Q: What does DFT-r2SCAN give for the (101) face of OsSm3O7 (space group Cmcm) (terminated by a half layer of O, with O and O beneath)?
A: The surface energy γ is 1.18 J/m².

Q: What does DFT-r2SCAN give for the (100) surface of KCuO2 (space group Cmcm) (ending in KCuO2 over KCuO2, from the bulk band edges)?
A: The IP is 4.46 eV.